Computed values

According to DFT-r2SCAN, Na2ZnFeF6 [Amm2] (2 + 2 superlattice) has a magnetization M of 0.4 μB per atom.